Calculated properties

Q: What does GFN1-xTB (tight binding) give for PbSiGe6 [No. 82] ((110) biaxial strain, ε = -0.75%)?
A: The density of states within about 0.2 eV of the Fermi level is 0.041 states/eV per atom, the energy relative to the unstrained cell is 1.077 meV/atom and the mean in-plane stress, positive in tension is -0.869 GPa.

Task: estimate the SCAN+rVV10 result for BaSb [No. 194].
Answer: density of states within about 0.2 eV of the Fermi level 1.135 states/eV per atom, mean Fermi velocity 3.415 10⁵ m/s and energy relative to the P-62m structure 382.4 meV/atom

Task: estimate the PBEsol result for Nb4W3Mo2 [No. 164].
Answer: bulk modulus 249 GPa

Task: estimate the r2SCANh result for Ge4Sn2SeTe5 [No. 156].
Answer: calculated band gap 0.62 eV

Task: estimate the GAM result for Zn4GeSb3 [No. 221] (lattice parameters set to Au4GeSb3 values).
Answer: bulk modulus 28 GPa

Task: estimate the r2SCAN result for TaZnAl2 [No. 119].
Answer: volume 15.5 Å³/atom

Q: What does LDA give for ScCu7O12 [Im-3]?
A: The density of states within about 0.4 eV of the Fermi level is 0.448 states/eV per atom.

Task: estimate the EAM (force field) result for CoAgAl2 [No. 225] (at a pressure of 10 GPa).
Answer: volume 13.6 Å³/atom